Calculated properties

CsLaMgTe2S (Cmc21) by HSE → volume 39.0 A^3/atom
monoclinic IrSiSe (P21/c) by r²SCAN → volume 17.3 A^3/atom
orthorhombic GaTeCl (Pnnm), Zn substituting for Ga (Zn_Ga) by the study of a defect (r2SCAN+rVV10, along one configuration coordinate) → HR factor of the defect 53.0
Sm2HfN3 (P21/m) by r²SCAN → modulus of elasticity in shear 135 GPa, modulus of elasticity in tension 328 GPa
Hg4Ti6Ta4O25 (C2) by r2SCAN+U → net magnetization 0.00 Bohr magnetons per atom
rhombohedral Rh4Ge3Bi (R3) by r2SCAN+rVV10 → volume 16.1 A^3/atom
tetragonal WP (I41md) by r²SCAN → formation enthalpy -0.27 eV atom⁻¹
cubic MgSc3Rh4Te4 (P-43m) by r2SCAN+rVV10 → modulus of elasticity in shear 49 GPa, modulus of elasticity in tension 130 GPa